Calculated properties

Q: What does hybrid DFT (HSE06) give for O-vacancy defect near the interface between Al₂SiO₅ and GaN(0001) (GaN(0001) Ga-face/amorphous Al₂SiO₅, interface 1, 5.0 Å into the Al₂SiO₅, site with 2 Al + 1 Si nearest neighbours) (remark: one site in one model; one charge is only metastable; not converged with the cell's size; a lower structure may be missing; this method missed its lab check)?
A: The energy of the +2/+1 transition level relative to the valence-band edge of GaN is 3.36 eV, the EC − Et (+2/+1, GaN) is -0.15 eV, the +2/+1 trap level above the valence band edge of amorphous Al₂SiO₅ is 4.22 eV and the E_CBM(a-Al₂SiO₅) − ε(+2/+1) is 1.49 eV.

Task: estimate the RPBE-D3(0) on r2SCAN+rVV10 geometries result for one Cl atom on free-standing monolayer h-BN with a four-atom hole (one N and its three neighbours) whose 6 rim atoms each carry one H (where it lands).
Answer: total magnetic moment 1 μB

Task: estimate the PBEsol ΔSCF on r2SCAN+rVV10 geometries result for a Ti atom (in F3Ti; bonded to 3 F, and to 2 O of the surface) of the adsorbed product of the step O-H* + TiF4 → O-TiF3* + HF on hydroxylated anatase TiO2(001), with 4.7 terminal OH per nm² (coverage 0.78 per nm²) (remark: not checked against measurements; the real surface's full reconstruction is left out; the product may have lower forms; less sure, as electrons probably drifted into a level that the hole pulls down; less sure for a transition metal in a compound).
Answer: Ti 2p3/2 chemical shift referenced to the titanium atom bonded to 4 F in the free TiF₄ molecule -3.27 eV

Q: What does rev-vdW-DF2 give for a single yttrium adatom on a bare MgO(100) surface (remark: the same calculation in r2SCAN+rVV10 missed its lab check on metal adatoms)?
A: The adsorption energy relative to the free atom (negative = bound) is -1.762 eV.

Task: estimate the r2SCAN+rVV10 result for the band of the scissor of PH2 bonded to Si (one mode per cell) at the reacting site after the step PH3(g) → PH2* + H* (at the two atoms of one dimer (bare Si and bare Si)) on clean Si0.25Ge0.75(001)-2×1 (2.5 nm² cell) (remark: the product may have lower forms).
Answer: ω_harm 1072 cm^-1 and harmonic vibrational frequency upon H-to-D isotopic substitution 770 cm^-1

Task: estimate the LAK on r2SCAN geometries result for an O atom (bonded to 4 In; 1.97 Å from the defect) at interstitial H (charge -1; as a hydroxyl; nearest metals In at 2.6 Å, In at 2.7 Å, In at 2.7 Å, In at 2.7 Å and In at 2.9 Å) in amorphous In₂O₃ (a-In₂O₃) (remark: such values missed their lab check; a learned potential made the glass; it may ionize in a larger cell; metals trap two of the electrons, and in HSE06 such forms are almost never as stable as charge +1; the sign means little, as η is near 1).
Answer: ¹⁷O quadrupole coupling constant (C_Q) -2.61 MHz

Q: What does rev-vdW-DF2 give for the band of the symmetric N-H stretch of weakly hydrogen-bonded NH2 bonded to Si (one mode per cell) at the reacting site before the step N-H* + SiCl4 → N-SiCl3* + HCl on (0001)-oriented β-Si₃N₄ with 6.0 NH₂ and 6.0 NH surface species per nm² (cell area 1.5 nm²)?
A: The bond length averaged over the stretching bonds is 1.021 Å.

Q: What does DFT (r2SCAN) give for cleavage along a (10-10) plane doped with Re at Ta sites in hexagonal TaN (P-6m2) (WC prototype, Re coverage 2.95 nm⁻², i.e. 1 Re per 4 primitive in-plane cells, charge-neutral supercell, cut through an interplanar gap of 1.70 Å, one face N-terminated and the other Ta-terminated) (remark: not checked against measurements; r2SCAN probably overstates the clean faces' magnetism)?
A: The change in work of separation per Re solute atom vs. the undoped crystal, without surface relaxation is -2.61 eV, the critical cleavage stress σc for rigid separation is 52.4 GPa and the relative change in cohesive strength (peak traction) vs. the pure crystal is -16.7 %.

Task: estimate the DFT (LDA) result for Pca2₁ HfO₂ with Ba on 6.25% and W on 6.25% of the cation sites (0 GPa, Hf₂₈Ba₂W₂O₆₄ quasirandom supercell, single configuration) (remark: not checked against measurements).
Answer: lattice parameter a 5.209 Å, lattice parameter b 5.035 Å and c-axis lattice parameter 5.053 Å

Q: What does hybrid DFT (HSE06) give for a near-interface O vacancy with 2 N substituted for 2 O beside it, for amorphous HfO₂ on amorphous In₂O₃ (at a depth of 1.3 Å in amorphous In₂O₃ from interface 1) (remark: one site in one model; shallow levels aren't counted; the defect moves or rebonds away from this site; a more oxidized form may be more stable)?
A: The equilibrium trap charge state with EF at Ev of a-In₂O₃ is 6 e and the stable charge state at the CBM of amorphous In₂O₃ is 5 e.

Q: What does DFT (PBEsol) give for diffusion of interstitial Au in cubic Sc₂O₃ (path: the lowest for long-range travel, charge +1) (remark: a rival form or path lies close; not checked against measurements)?
A: The ΔP_min, lowest principal value of the transition-state elastic dipole tensor less the orientational average of the ground-state one (P > 0 for expansion) is -2.1 eV, the intermediate principal value of the saddle-point elastic dipole tensor relative to the orientation-averaged ground state (positive = expansive) is 8.4 eV and the largest eigenvalue of ΔPij = Pij(saddle) − ⟨Pij(ground state)⟩ averaged over orientations (positive for lattice expansion) is 17.1 eV.

Task: estimate the r2SCAN+rVV10 result for one H2O molecule in non-crystalline Nb₂O₅ (single-cell bottleneck, center-to-nearest-atom distance 1.68 Å in the pristine glass, closest approach 1.69 Å between H and O, evaluated at the transition state) (remark: a learned potential made the glass; bonds of the glass change; for the intact gas, which may also react with the glass; what the saddle joins is unconfirmed; the barrier is only a lower bound for its path; one of the path's saddles is unconfirmed, so the barrier may be too low; a lower path may be missing).
Answer: harmonic vibrational frequency of the guest's highest mode with the glass atoms frozen 3550 cm^-1, 2nd highest guest harmonic frequency in the frozen-host approximation 3330 cm^-1, 3rd highest harmonic normal-mode frequency of the gas species with the glass network fixed 1580 cm^-1, 4th highest harmonic frequency of the guest (host atoms fixed) 920 cm^-1, 5th highest harmonic frequency of the guest (host atoms fixed) 720 cm^-1 and 6th highest harmonic frequency of the guest (host atoms fixed) 460 cm^-1

Q: What does DD-PBE0 on HSE06 geometries give for Mg on the Si site neighboring a native C interstitial in 4H-SiC (P6₃mc) (4H polytype, charge -1, spin 1/2, on the quasi-cubic site of Si, about Cs symmetry, nucleus: C with 1 C at 1.27 Å, 2 Si at 1.79 to 1.95 Å and 1 Mg at 2.22 Å, part of the defect and with the most spin, mean of 2 alike)?
A: The A_iso(¹³C) is 82.1 MHz, the dipolar ¹³C hyperfine coupling constant T (A∥ = a_iso + 2T) is 27.0 MHz and the net unpaired spin inside the atomic Voronoi polyhedron is 0.274 electrons.

Q: What does harmonic transition-state theory on optB88-vdW//rev-vdW-DF2 give for the bond-breaking step that turns adsorbed SiI₂CH₃ into adsorbed SiICH₃ plus iodine adatom on Si/Ti-terminated Ti₅Si₃(0001) (remark: the same calculation in rev-vdW-DF2 missed its lab check on barriers; the program warned about an electronic state; no saddle was found on the path)?
A: The log10(kf/s⁻¹) at 200 °C is 6.7, the log10(kf/s⁻¹) at 300 °C is 8.1, the log10(kf/s⁻¹) at 400 °C is 9.0 and the lg(k_rev/s⁻¹) at 300 °C, site-normalised, unit coverages is -2.7.

Q: What does r2SCAN+rVV10 on r2SCAN geometries give for an extra Ga atom in amorphous Ta2O5 (charge +3, Fermi level at mid-gap, mean over cells' lowest sites) (remark: not checked against measurements; a learned potential made the glass)?
A: The heat of solution relative to bulk Ga is -2.57 eV and the solution energy relative to an isolated Ga atom is -5.60 eV.

Task: estimate the rev-vdW-DF2 result for the band of the Al-Cl stretch of Cl bonded to Al and Mo (3 modes per cell) at the reacting site after the step MoOCl4 → MoOCl3* + Cl* on pristine Al(111) (cell area 1.1 nm²) (remark: not checked against measurements; the product may have lower forms).
Answer: infrared band strength per cell for out-of-plane polarisation 11 km/mol